Relaxed structures from a DFT study of a Ga vacancy near the interface of Al2O3 on Ga-terminated GaAs(001)

They can include metastable forms and reference structures, such as a clean host or a free molecule. Learned potentials proposed many of the starting structures, and made any amorphous part.

A periodic cell (Al56As48Ga55H2O95, charge +3), relaxed in r2SCAN:
256
Lattice="11.3358 0 0 0 11.3358 0 -0.0466 0.1965 31.2178" pbc="T T T"
Ga 8.161 2.75 0.242
Ga 8.663 8.717 0.155
Ga 2.58 8.834 0.219
O 1.708 4.08 0.296
Ga 5.798 5.526 0.309
Ga 0.134 11.261 0.304
Ga 5.273 0.479 0.479
Ga 2.873 2.907 0.986
As 9.826 4.3 1.38
As 1.271 7.161 1.474
As 7.076 7.281 1.497
As 4.115 10.06 1.713
As 9.906 10.066 1.747
As 1.34 1.33 1.932
As 6.976 1.467 1.877
As 4.382 4.462 1.954
Ga 8.482 5.759 2.898
Ga 11.241 2.997 2.97
Ga 2.708 5.863 3.018
Ga 11.311 8.544 3.04
Ga 5.629 8.616 2.998
Ga 8.465 0.057 3.189
Ga 2.806 0.024 3.296
Ga 5.72 2.981 3.311
As 1.361 4.36 4.442
As 9.88 7.129 4.443
As 9.889 1.564 4.499
As 4.198 7.221 4.46
As 7.032 9.963 4.534
As 4.24 1.515 4.609
As 7.169 4.439 4.556
As 1.354 9.919 4.584
Ga 11.297 0.109 5.9
Ga 2.773 2.966 5.918
Ga 5.629 5.809 5.883
Ga 11.307 5.764 5.889
Ga 8.486 8.543 5.899
Ga 5.665 0.087 5.972
Ga 8.511 2.965 5.953
Ga 2.826 8.581 5.965
As 1.395 1.504 7.329
As 7.109 1.517 7.345
As 4.251 4.351 7.31
As 1.404 7.149 7.342
As 7.062 7.165 7.341
As 9.909 9.995 7.307
As 9.943 4.343 7.357
As 4.246 10 7.363
Ga 8.524 0.089 8.742
Ga 5.665 2.935 8.746
Ga 2.84 5.759 8.741
Ga 8.487 5.75 8.747
Ga 0.005 8.608 8.748
Ga 2.824 0.093 8.752
Ga 11.315 2.901 8.77
Ga 5.678 8.607 8.773
As 4.28 1.473 10.147
As 1.436 4.314 10.12
As 9.907 7.18 10.132
As 7.129 10.013 10.149
As 9.93 1.47 10.2
As 7.125 4.304 10.172
As 4.25 7.183 10.156
As 1.423 10.03 10.187
Ga 2.831 2.879 11.52
Ga 0.014 5.76 11.491
Ga 5.739 5.82 11.547
Ga 8.483 2.854 11.643
Ga 2.895 8.645 11.622
Ga 8.488 8.579 11.612
Ga 5.704 11.38 11.604
Ga 0.01 0.077 11.662
As 4.277 4.316 12.834
As 9.98 4.337 12.912
As 1.352 7.212 12.93
As 1.518 1.476 13.026
As 6.984 7.307 13.012
As 7.067 1.443 13.09
As 4.418 9.94 13.063
As 9.933 9.973 13.057
Ga 2.947 5.859 14.097
Ga 8.494 5.803 14.225
Ga 5.531 2.91 14.383
Ga 0.119 3.008 14.385
Ga 0.001 8.574 14.525
Ga 8.497 11.316 14.542
Ga 3.04 11.403 14.501
As 7.031 4.415 15.529
As 10.015 1.551 15.787
As 9.813 7.048 15.823
As 1.673 9.876 15.807
As 4.166 1.642 15.994
As 7.049 9.949 15.993
As 1.503 4.417 16.141
As 3.308 6.257 16.385
Ga 8.294 2.908 16.898
Ga 0.297 0.158 16.984
Ga 5.603 5.533 17.145
Ga 5.922 0.378 17.247
Ga 8.061 8.008 17.328
Ga 0.088 6.022 17.405
Ga 2.405 2.662 17.711
O 7.053 1.805 17.859
O 6.518 7.055 17.872
Ga 2.453 8.627 17.905
O 0.734 7.741 17.965
O 1.327 1.192 18.224
H 5.258 4.378 18.153
O 11.149 10.426 18.433
O 8.713 3.744 18.45
O 4.218 8.383 18.516
O 4.771 11.283 18.65
Al 10.913 8.745 18.846
O 9.274 8.009 18.856
O 2.827 3.882 19.027
O 11.232 5.094 18.964
O 2.319 9.985 19.296
Al 7.538 2.43 19.508
Al 5.734 7.574 19.503
Al 1.083 11.27 19.628
Al 10.019 3.874 19.702
Al 4.116 9.759 19.732
Al 5.183 0.821 20.096
O 6.398 3.744 20.136
Al 4.37 4.056 20.1
O 4.823 6.002 20.122
Al 1.361 4.763 20.175
O 6.078 9.331 20.21
O 6.896 0.773 20.282
O 9.139 2.298 20.282
O 1.843 6.635 20.284
O 0.34 3.169 20.363
O 7.253 6.871 20.372
Al 8.784 7.667 20.606
O 11.215 8.603 20.596
O 4.313 2.237 20.704
Al 7.231 5.168 20.833
O 10.861 11.257 20.791
O 9.031 4.91 20.873
O 1.825 0.871 21.041
Al 3.432 6.674 21.041
O 3.95 8.4 21.078
O 8.664 9.344 21.131
Al 7.275 10.492 21.143
O 4.286 11.006 21.156
O 3.029 4.669 21.29
Al 9.714 1.126 21.358
Al 0.52 7.091 21.412
Al 10.315 9.802 21.635
Al 0.878 2.212 21.7
O 0.28 5.306 21.666
Al 3.374 1.157 21.827
O 9.819 7.125 22.065
O 8.531 0.23 22.2
Al 4.957 9.268 22.298
Al 9.963 5.262 22.418
O 6.724 5.21 22.535
O 10.736 1.845 22.627
O 2.136 2.746 22.846
O 6.421 10.312 22.782
O 3.51 6.58 22.907
Al 2.93 4.476 23.049
O 1 7.692 23.02
O 6.003 7.868 23.027
O 6.637 2.1 23.251
O 8.987 3.852 23.319
Al 5.351 6.185 23.338
O 10.698 9.683 23.356
O 3.958 0.82 23.46
Al 7.195 3.786 23.509
O 4.586 4.387 23.615
O 3.646 9.397 23.58
Al 7.625 0.343 23.735
Al 10.602 7.616 23.849
Al 2.584 7.907 23.819
Al 9.812 2.458 24.015
O 10.611 5.821 24.044
Al 7.12 8.834 24.082
O 1.456 0.686 24.297
Al 5.302 1.606 24.272
O 8.204 10.182 24.543
Al 0.34 10.668 24.491
Al 3.03 10.891 24.474
Al 1.509 2.569 24.638
O 1.992 4.446 24.583
O 8.738 7.805 24.686
O 8.724 1.387 24.833
O 11.128 3.081 24.976
O 1.718 9.68 25.038
O 5.258 6.281 25.089
O 6.389 0.487 25.203
O 6.771 4.198 25.156
Al 4.961 4.449 25.405
Al 10.852 4.801 25.418
O 4.635 2.642 25.503
O 2.286 7.178 25.49
Al 9.436 9.391 25.507
O 10.974 8.16 25.597
O 6.079 8.947 25.609
O 10.563 10.783 25.837
O 3.954 11.384 25.947
Al 2.22 5.458 26.04
O 9.368 5.127 26.346
Al 5.826 7.331 26.348
Al 1.291 8.455 26.26
Al 7.761 1.16 26.414
O 2.006 2.304 26.395
Al 5.622 10.514 26.363
Al 8.944 7.093 26.511
Al 3.68 1.724 26.608
Al 7.573 4.57 26.696
O 3.729 4.856 26.675
O 0.602 5.233 26.767
O 7.315 6.498 26.814
O 7.915 2.79 27.044
O 8.839 8.909 27.104
O 4.588 7.219 27.597
Al 10.517 11.092 27.563
O 6.649 11.499 27.614
O 9.046 0.682 27.817
Al 0.85 2.297 27.795
O 6.05 4.522 27.823
O 2.072 9.006 27.777
O 4.82 9.829 27.851
O 0.684 0.552 28.035
O 10.668 3.16 28.007
O 9.922 6.913 28.015
Al 10.396 5.171 28.109
O 4.34 1.683 28.221
Al 4.513 5.524 28.276
Al 9.005 2.662 28.433
Al 3.738 8.534 28.398
O 10.992 9.699 28.515
O 8.649 4.508 28.795
Al 9.64 8.549 28.756
Al 4.84 11.318 28.756
Al 1.414 10.357 28.91
O 1.841 2.825 29.158
O 3.096 5.321 29.216
Al 7.688 11.46 29.206
Al 6.972 4.879 29.294
O 3.024 11.285 29.303
Al 3.136 1.714 29.538
O 0.117 5.355 29.592
O 5.73 6.082 29.733
O 8.416 9.847 29.722
Al 1.718 4.559 29.823
O 8.282 1.851 29.889
O 3.531 8.461 30.087
O 6.006 11.456 30.088
H 10.771 0.988 30.417
O 9.786 7.738 30.485
O 1.17 10.145 30.709
O 6.9 4.238 30.939
O 3.932 1.971 31.074
Ga 10.857 6.28 31.116

A periodic cell (Al56As48Ga55H2O95, charge +3), relaxed in r2SCAN:
256
Lattice="11.3358 0 0 0 11.3358 0 -0.0466 0.1965 31.2178" pbc="T T T"
Ga 8.67 8.695 0.188
Ga 8.169 2.726 0.27
O 1.754 4.09 0.284
Ga 5.799 5.488 0.345
Ga 2.575 8.808 0.259
Ga 0.136 11.244 0.338
Ga 5.277 0.459 0.506
Ga 2.88 2.896 1.002
As 9.826 4.274 1.408
As 1.273 7.133 1.5
As 7.076 7.253 1.505
As 4.119 10.039 1.728
As 9.909 10.047 1.77
As 1.357 1.321 1.936
As 6.982 1.443 1.895
As 4.387 4.428 1.985
Ga 8.477 5.731 2.923
Ga 11.245 2.956 3.001
Ga 5.633 8.594 3.018
Ga 2.715 5.831 3.054
Ga 11.32 8.524 3.064
Ga 8.473 0.037 3.215
Ga 5.73 2.957 3.343
Ga 2.81 11.337 3.309
As 9.881 1.55 4.535
As 1.358 4.332 4.477
As 9.877 7.112 4.464
As 4.198 7.208 4.492
As 4.236 1.496 4.631
As 7.165 4.423 4.59
As 1.354 9.911 4.605
As 7.032 9.947 4.56
Ga 11.302 0.089 5.922
Ga 2.775 2.931 5.946
Ga 11.301 5.741 5.907
Ga 5.631 5.788 5.911
Ga 8.49 8.528 5.918
Ga 5.666 0.076 5.99
Ga 8.514 2.953 5.98
Ga 2.826 8.568 5.981
As 9.91 9.983 7.349
As 1.385 1.486 7.385
As 7.088 1.527 7.387
As 4.234 4.338 7.355
As 9.923 4.345 7.404
As 1.397 7.14 7.37
As 7.057 7.163 7.384
As 4.236 10.001 7.397
Ga 8.524 0.094 8.738
Ga 2.822 0.074 8.791
Ga 5.646 2.925 8.787
Ga 11.311 2.903 8.786
Ga 2.818 5.734 8.757
Ga 8.481 5.748 8.782
Ga 0.018 8.591 8.772
Ga 5.668 8.605 8.781
As 4.253 1.467 10.235
As 9.912 1.474 10.227
As 1.411 4.317 10.182
As 7.067 4.347 10.247
As 4.223 7.185 10.187
As 9.918 7.176 10.197
As 7.113 10.036 10.17
As 1.442 9.992 10.271
Ga 0.028 0.1 11.648
Ga 5.75 0.081 11.624
Ga 2.789 2.881 11.572
Ga 8.465 2.87 11.616
Ga 0.006 5.742 11.566
Ga 5.635 5.822 11.593
Ga 8.571 8.687 11.556
Ga 2.854 8.531 11.68
As 9.94 4.297 12.956
As 4.208 4.352 12.958
As 7.143 7.285 12.979
As 1.465 1.484 13.091
As 7.049 1.506 13.131
As 1.373 7.144 13.115
As 4.376 9.956 13.111
As 9.966 10 13.075
Ga 2.536 5.395 14.31
Ga 8.517 5.725 14.281
Ga -0.017 2.935 14.442
Ga 5.517 2.963 14.426
Ga 2.962 0.102 14.503
Ga 8.527 11.386 14.453
Ga 11.3 8.566 14.557
As 5.774 8.497 14.67
As 6.886 4.567 15.636
As 9.898 1.523 15.843
As 1.627 9.9 15.82
As 9.817 7.041 15.868
As 4.137 1.659 15.981
As 1.333 4.276 16.062
As 7.205 10.025 16.072
H 3.991 6.231 16.541
Ga 5.532 6.444 16.556
Ga 8.221 2.988 16.892
Ga 0.254 0.175 17.017
Ga 5.821 0.453 17.217
Ga 0.129 5.997 17.374
Ga 8.188 8.032 17.395
Ga 2.435 2.654 17.661
O 7.042 1.793 17.826
O 6.542 7.261 17.87
Ga 2.437 8.771 17.922
O 0.827 7.711 17.97
O 1.314 1.202 18.228
O 4.194 8.434 18.431
O 11.184 10.382 18.45
O 8.707 3.746 18.454
O 4.75 11.341 18.659
O 11.253 5.087 18.948
O 9.342 7.979 18.903
Al 10.99 8.698 18.882
O 2.943 3.859 18.952
O 2.348 10.018 19.354
Al 7.54 2.425 19.481
Al 5.694 7.628 19.56
Al 1.083 11.289 19.647
Al 10.016 3.885 19.702
Al 4.184 9.799 19.692
O 6.343 3.754 20.003
Al 5.192 0.837 20.131
Al 4.352 4.017 20.135
O 4.81 5.934 20.059
O 6.152 9.412 20.069
Al 1.334 4.78 20.202
O 6.907 0.805 20.271
O 9.137 2.311 20.279
O 1.851 6.639 20.321
O 0.358 3.174 20.362
O 7.218 6.888 20.36
Al 8.767 7.653 20.636
O 11.263 8.607 20.63
O 4.318 2.231 20.77
O 8.993 4.929 20.847
Al 7.177 5.164 20.776
O 10.856 11.268 20.78
Al 3.459 6.629 21.028
O 4.176 8.314 20.974
O 1.826 0.872 21.053
O 8.679 9.341 21.118
Al 7.291 10.497 21.116
O 4.298 10.985 21.153
O 2.994 4.639 21.29
Al 9.71 1.134 21.358
Al 0.519 7.087 21.447
Al 10.324 9.807 21.638
Al 0.879 2.213 21.711
O 0.238 5.307 21.651
Al 3.368 1.129 21.854
O 9.801 7.123 22.075
O 8.53 0.225 22.187
Al 4.978 9.241 22.335
Al 9.923 5.256 22.42
O 6.683 5.169 22.484
O 10.73 1.854 22.62
O 6.425 10.298 22.744
O 2.137 2.722 22.865
O 3.523 6.595 22.881
O 6.03 7.846 23.042
Al 2.918 4.436 23.067
O 0.992 7.659 23.052
O 6.618 2.081 23.246
O 8.965 3.834 23.291
Al 5.345 6.165 23.35
O 10.713 9.679 23.349
O 3.962 0.779 23.468
Al 7.173 3.766 23.5
O 3.624 9.366 23.537
O 4.573 4.384 23.621
Al 7.628 0.312 23.733
Al 2.571 7.882 23.85
Al 10.589 7.594 23.874
Al 9.798 2.452 24.015
O 10.591 5.796 24.039
Al 7.148 8.783 24.12
O 1.455 0.66 24.304
Al 5.304 1.567 24.29
O 8.22 10.149 24.528
Al 0.343 10.64 24.508
Al 3.028 10.866 24.485
O 1.977 4.435 24.59
Al 1.495 2.55 24.663
O 8.739 7.777 24.7
O 8.724 1.36 24.818
O 11.114 3.07 24.973
O 1.731 9.644 25.038
O 6.775 4.196 25.147
O 5.253 6.272 25.092
O 6.397 0.449 25.194
Al 4.968 4.428 25.422
Al 10.84 4.791 25.429
O 4.633 2.617 25.503
O 2.284 7.153 25.508
Al 9.437 9.371 25.537
O 10.978 8.152 25.6
O 6.08 8.928 25.617
O 10.566 10.761 25.85
O 3.959 11.362 25.944
Al 2.212 5.432 26.072
O 9.355 5.119 26.342
Al 1.29 8.434 26.285
Al 7.774 1.125 26.421
O 1.999 2.284 26.404
Al 5.817 7.312 26.364
Al 5.63 10.495 26.392
Al 8.928 7.068 26.543
Al 3.678 1.703 26.622
Al 7.571 4.546 26.714
O 3.729 4.826 26.664
O 0.587 5.218 26.771
O 7.3 6.478 26.824
O 7.91 2.761 27.025
O 8.828 8.882 27.116
O 4.582 7.205 27.603
Al 10.524 11.076 27.583
O 6.675 11.464 27.605
O 9.059 0.673 27.812
Al 0.844 2.28 27.819
O 6.025 4.495 27.806
O 2.069 8.991 27.788
O 4.809 9.811 27.863
O 0.688 0.533 28.049
O 10.656 3.143 28.01
O 9.913 6.893 28.03
Al 10.375 5.15 28.136
O 4.332 1.645 28.231
Al 4.483 5.51 28.283
Al 8.992 2.631 28.431
Al 3.728 8.507 28.42
O 10.99 9.672 28.517
O 8.604 4.486 28.755
Al 9.634 8.53 28.792
Al 4.799 11.278 28.802
Al 1.407 10.33 28.947
O 2.985 5.387 29.105
O 1.849 2.821 29.158
Al 7.677 11.435 29.228
Al 6.929 4.824 29.301
O 3.005 11.271 29.329
Al 3.129 1.702 29.562
O 0.075 5.319 29.618
O 5.655 5.993 29.749
O 8.419 9.826 29.733
Al 1.697 4.564 29.822
O 8.268 1.831 29.887
O 3.525 8.47 30.102
O 5.999 11.428 30.094
H 10.775 0.955 30.431
O 9.785 7.717 30.502
O 1.158 10.113 30.732
O 6.91 4.213 30.949
O 3.952 1.96 31.076
Ga 10.852 6.252 31.165

A periodic cell (Al56As48Ga55H2O95, charge +3), relaxed in r2SCAN:
256
Lattice="11.3358 0 0 0 11.3358 0 -0.0466 0.1965 31.2178" pbc="T T T"
O 1.757 4.111 0.249
Ga 8.644 8.678 0.178
Ga 2.573 8.799 0.248
Ga 8.143 2.726 0.289
Ga 5.759 5.488 0.349
Ga 0.113 11.228 0.318
Ga 5.248 0.453 0.506
Ga 2.844 2.89 0.981
As 9.794 4.274 1.402
As 1.245 7.135 1.491
As 7.031 7.247 1.503
As 4.08 10.035 1.726
As 9.87 10.041 1.751
As 1.308 1.323 1.912
As 6.941 1.435 1.896
As 4.342 4.418 1.98
Ga 8.421 5.714 2.917
Ga 11.185 2.937 2.996
Ga 2.656 5.808 3.042
Ga 5.57 8.57 3.015
Ga 11.259 8.507 3.05
Ga 8.416 11.347 3.204
Ga 5.668 2.933 3.339
Ga 2.742 11.324 3.293
As 9.806 7.097 4.45
As 9.809 1.53 4.522
As 1.289 4.318 4.462
As 4.114 7.184 4.487
As 6.957 9.923 4.539
As 4.162 1.474 4.618
As 7.094 4.403 4.579
As 1.276 9.898 4.586
Ga 11.211 0.059 5.911
Ga 2.689 2.904 5.926
Ga 5.536 5.745 5.9
Ga 11.214 5.713 5.89
Ga 8.389 8.495 5.9
Ga 8.425 2.918 5.969
Ga 2.715 8.536 5.971
Ga 5.574 11.366 5.97
As 4.133 4.295 7.348
As 9.787 9.959 7.322
As 1.288 1.466 7.357
As 6.99 1.475 7.36
As 9.832 4.318 7.38
As 1.268 7.12 7.37
As 6.949 7.127 7.36
As 4.127 9.962 7.373
Ga 8.41 0.054 8.738
Ga 2.7 5.701 8.733
Ga 5.536 2.843 8.764
Ga 11.204 2.869 8.764
Ga 8.367 5.703 8.75
Ga 5.524 8.534 8.757
Ga 11.171 8.555 8.766
Ga 2.702 11.372 8.754
As 6.965 9.973 10.133
As 4.13 1.393 10.223
As 9.802 1.449 10.217
As 1.277 4.297 10.156
As 6.981 4.256 10.181
As 4.093 7.121 10.175
As 9.722 7.141 10.221
As 1.26 9.983 10.194
Ga 2.662 2.845 11.513
Ga 5.537 5.68 11.511
Ga 11.179 5.702 11.545
Ga 8.37 2.837 11.626
Ga 2.631 8.516 11.563
Ga 8.309 8.621 11.607
Ga 5.618 11.312 11.616
Ga 11.222 11.404 11.646
As 4.095 4.265 12.877
As 9.799 4.313 13.006
As 1.2 7.125 13.02
As 6.819 7.147 13.037
As 4.147 9.799 13.032
As 9.769 9.957 13.049
As 6.936 1.427 13.093
As 1.34 1.504 13.054
Ga 5.377 2.856 14.346
Ga 2.759 5.725 14.25
Ga 8.364 5.764 14.345
As 4.785 7.765 14.42
Ga 2.857 11.398 14.361
Ga 0.014 3.072 14.467
Ga 11.1 8.497 14.477
Ga 8.415 11.371 14.479
As 6.868 4.332 15.584
As 1.348 10.016 15.623
As 9.875 1.578 15.783
As 4.122 1.482 15.9
As 9.716 7.023 15.942
As 1.513 4.431 16.015
As 7.35 10.183 16.399
H 6.125 5.129 16.626
Ga 5.481 8.573 16.696
Ga 8.273 2.968 16.925
Ga 0.164 0.285 16.998
Ga 5.904 0.547 17.278
Ga 0.187 6.038 17.359
Ga 2.607 2.65 17.538
Ga 8.259 8.175 17.548
Ga 2.239 9.052 17.612
O 7.004 1.927 17.919
O 0.84 7.79 17.938
O 4.073 8.82 17.912
O 6.49 7.667 18.056
O 1.331 1.271 18.157
O 8.77 3.822 18.441
O 11.181 10.458 18.446
O 3.523 3.676 18.697
O 4.833 11.348 18.709
Al 11.071 8.771 18.924
O 11.296 5.173 18.979
O 9.455 8.026 18.998
O 2.294 10.076 19.234
Al 7.601 2.436 19.533
Al 4.059 9.86 19.54
Al 1.096 11.397 19.58
Al 10.079 3.906 19.666
Al 5.931 7.633 19.843
O 6.483 3.754 20.115
Al 4.542 3.959 20.102
Al 5.287 0.792 20.2
O 9.239 2.302 20.214
O 4.999 5.936 20.183
O 7.004 0.793 20.322
O 0.434 3.235 20.333
Al 1.276 4.883 20.292
O 1.857 6.673 20.327
O 7.441 6.863 20.426
O 6.288 9.395 20.405
O 4.221 8.304 20.633
Al 8.926 7.726 20.712
O 0.042 8.682 20.67
O 4.463 2.208 20.848
Al 7.338 5.149 20.847
O 10.94 11.343 20.791
O 9.131 4.873 20.913
Al 3.509 6.61 20.922
O 1.904 0.936 20.974
O 3.019 4.617 21.137
O 4.296 10.926 21.125
O 8.824 9.397 21.233
Al 7.453 10.563 21.238
Al 9.791 1.197 21.37
Al 0.564 7.14 21.501
Al 0.956 2.256 21.67
Al 10.478 9.885 21.681
O 0.35 5.325 21.77
Al 3.405 1.181 21.858
O 9.949 7.127 22.089
Al 5.086 9.362 22.113
O 8.634 0.315 22.251
O 6.836 5.225 22.542
Al 10.015 5.248 22.483
O 10.818 1.942 22.606
O 2.247 2.72 22.807
O 3.583 6.638 22.756
O 6.508 10.387 22.822
O 6.076 7.916 22.918
Al 2.983 4.455 22.962
O 1.059 7.7 23.086
O 6.709 2.113 23.275
Al 5.418 6.223 23.256
O 4.068 0.771 23.423
O 9.045 3.853 23.362
O 3.701 9.383 23.387
O 10.822 9.756 23.381
Al 7.255 3.796 23.543
O 4.645 4.435 23.499
Al 7.712 0.38 23.791
Al 2.676 7.912 23.794
Al 10.671 7.608 23.925
Al 9.891 2.463 24.043
O 10.652 5.818 24.092
Al 7.152 8.893 24.059
O 1.557 0.694 24.274
Al 5.37 1.582 24.28
Al 3.141 10.863 24.419
O 2.096 4.442 24.526
O 8.286 10.191 24.547
Al 0.455 10.678 24.548
Al 1.594 2.585 24.644
O 8.832 7.818 24.686
O 8.812 1.4 24.871
O 11.21 3.096 24.979
O 5.275 6.327 24.997
O 1.86 9.673 25.018
O 6.471 0.509 25.232
O 6.776 4.213 25.165
Al 4.973 4.472 25.32
O 4.613 2.657 25.419
Al 10.865 4.795 25.473
O 2.38 7.174 25.457
Al 9.512 9.406 25.532
O 11.076 8.206 25.609
O 6.103 8.966 25.57
O 10.65 10.795 25.867
O 4.039 11.387 25.9
Al 2.272 5.453 26.019
Al 5.831 7.34 26.301
Al 1.397 8.453 26.251
O 2.047 2.306 26.395
O 9.375 5.12 26.372
Al 5.685 10.523 26.393
Al 7.827 1.154 26.462
Al 8.936 7.105 26.532
Al 3.725 1.724 26.589
O 3.801 4.867 26.615
Al 7.572 4.566 26.727
O 0.663 5.239 26.744
O 7.31 6.503 26.768
O 7.934 2.792 27.058
O 8.87 8.915 27.102
O 4.625 7.23 27.57
Al 10.564 11.103 27.6
O 6.714 11.48 27.627
O 9.1 0.701 27.827
Al 0.875 2.309 27.799
O 6.071 4.521 27.837
O 2.113 9.011 27.774
O 4.845 9.829 27.847
O 10.681 3.171 28.006
O 9.917 6.916 28.019
O 0.729 0.562 28.051
O 4.365 1.658 28.203
Al 10.359 5.173 28.164
Al 4.53 5.535 28.261
Al 3.769 8.522 28.411
Al 9.021 2.653 28.462
O 11.017 9.697 28.534
O 8.64 4.507 28.815
Al 9.656 8.554 28.791
Al 4.827 11.294 28.794
Al 1.441 10.345 28.942
O 1.882 2.852 29.132
O 3.018 5.407 29.06
Al 6.952 4.847 29.337
O 3.036 11.286 29.31
Al 7.691 11.447 29.252
Al 3.151 1.72 29.532
O 0.097 5.354 29.605
O 8.424 9.83 29.727
Al 1.724 4.598 29.789
O 5.673 6.026 29.754
O 8.275 1.839 29.901
O 3.536 8.476 30.09
O 6.005 11.434 30.103
H 10.749 0.921 30.398
O 9.776 7.715 30.494
O 1.18 10.128 30.723
O 6.877 4.206 30.966
O 3.939 1.962 31.066
Ga 10.85 6.252 31.164
